Simulation summary

(001) iron surface (Fm-3m), 8.5 Å thin film; DFT-PBEsol (remark: doubtful); surface energy: 3.85 J/m² [measured: Fe (δ, Im-3m): mean surface energy = 1.91 J/m² (at melting point, in argon, zero creep)]
TaMnB4 (R3m), neutral Ta-on-Mn antisite, (0001)-oriented, in-plane biaxial strain of +1%, supercell size 24 atoms; DFT-PBEsol; density of states N(E) averaged over approximately E_F ± 0.4 eV: 0.337 states/eV per atom; spin polarization ratio near the Fermi energy: 18.87 %; total spin moment per cell: 3.411 Bohr magnetons; maximum site-projected spin moment: 1.195 Bohr magnetons